[r2SCAN] W2ReB3 (Cmcm): density = 15.88 g/cm³, energy above competing phases = 101 meV/atom, cohesive energy = 7.28 eV/atom, states at Fermi level = 0.38 per eV per atom